Task: estimate the r2SCAN-D4//ωB97X-D3(BJ) result for gaseous AlOCl (name: chlorooxoaluminium) (remark: not checked against measurements).
Answer: vertical ionization potential 10.18 eV, adiabatic ionization energy 9.90 eV, EA_v 1.03 eV, AEA 1.80 eV and anion VDE 2.59 eV

Q: What does ωB97M-V/SMD//B3LYP-D4 with no outer waters and a literature proton hydration energy give for the aqueous equilibrium [TaO(OH)3(H2O)2] + H2NSO3⁻ + H⁺ ⇌ [Ta(H2NSO3)(OH)4(H2O)] + H2O (ligand, in any protonation state: sulfamate) (remark: not checked against measurements, and ωB97M-V/SMD's mean absolute error on binding constants is 8.1 log units)?
A: The logarithm of the equilibrium constant (log_10 K) at 25 °C is 2.4 and the ΔG°_rxn(25 °C) is -14.0 kJ/mol.

Q: What does r2SCAN+rVV10 give for the reaction C-H* + RuO4 → C-(RuO4·H)* on methylated amorphous SiO₂ with 2.8 × 10¹⁴ Si-CH₃/cm² and 1.4 × 10¹⁴ OH/cm² (SiOCH model) (1.45 nm² cell) (remark: this method missed its lab check on barriers; one patch of a glass that a learned potential made; the slab may have a lower form)?
A: The transition-state energy relative to the separated reactants is 0.78 eV.

Q: What does rev-vdW-DF2 with HSE06 band edges give for a La substitutional on Cu in cuprite Cu₂O (with the pure elements as reservoirs) (remark: not converged with the cell's size; not checked against measurements)?
A: The E_form (EF at midgap) is -3.10 eV and the lowest-formation-energy charge state at midgap is 2 e.

Task: estimate the ωB97X-D3(BJ) result for the transition state of the gas-phase protolysis MoO2Br2 + N2H4 → MoO2(NH2NH)Br + HBr (singlet path, step 2 of 2).
Answer: imaginary-mode wavenumber (magnitude) 562 1/cm and net charge of the first reactant fragment from Hirshfeld population analysis -0.31 e

Q: What does rev-vdW-DF2 give for Mo in place of one Ta atom 1.3 Å below the Al-terminated Al3Ta(110) surface (remark: this method missed its lab check on pure metals)?
A: The substitution energy E_sub (Mo on the Ta site, elemental solid reference states) is 0.14 eV and the segregation energy E_seg with respect to the same type of site at a depth of 4.0 Å (negative if this site is favoured) is 0.14 eV.

Task: estimate the r2SCAN on r2SCAN+rVV10 geometries result for a Br atom (bonded to Al of the surface) of reacted HBr (split into Br (on Al) and H (on N)) on bare AlN(101̄0) surface (coverage 1.08 per nm²) (remark: other products may be lower).
Answer: ground-state Bader charge of Br -0.81 e, QTAIM charge of Br in the presence of the core hole, including the hole's charge 0.02 e and screening electrons gained by the adsorbate with the core hole (Bader count, which overstates charge transfer) 0.17

Task: estimate the r2SCAN with HSE06 band edges result for the Cl interstitial in monoclinic Ga₂O₃ (remark: a lower state may be missing).
Answer: zero-phonon line for hole capture in charge state -1 2.47 eV, dFC (hole capture, initial charge state -1) 1.28 eV, average phonon energy for hole capture in charge state -1 40 meV, lower limit of the Huang-Rhys parameter for hole capture at q = -1 32.1, classical activation barrier to radiationless hole capture at a centre of charge -1 0.27 eV and 300 K emission peak width (FWHM) for capture of a VBM hole by the -1 charge state 0.66 eV

Q: What does ωB97X-D3(BJ) give for gaseous Ge(SiH3)3 (name: tris(silyl)germanium)?
A: The zero-point vibrational energy (ZPVE) is 2.064 eV.

Q: What does ωB97X-D3(BJ) give for gaseous ReO2F3 (name: trifluorodioxorhenium)?
A: The Hirshfeld charge on Re is 0.99 e, the Hirshfeld atomic charge of each O is -0.21 e, the min. signed Hirshfeld charge on one F atom is -0.20 e and the most positive fluorine Hirshfeld atomic charge is -0.19 e.

Task: estimate the ωB97M-V//ωB97X-D3(BJ) result for the gas-phase unimolecular decomposition of the GeF₃ cation to GeF₂ + F⁺ (remark: not checked against measurements).
Answer: dissociation energy at 0 K 10.08 eV

Q: What does harmonic transition-state theory on rev-vdW-DF2 give for the dissociation of adsorbed SiI into adsorbed I and Si on the Si-terminated IrSi(011) surface (lattice parameters b < a < c) (remark: this method missed its lab check on barriers)?
A: The log₁₀(k_−1/s⁻¹), reverse step, per site with θ = 1 for each reacting adsorbate, T = 300 °C is 10.7.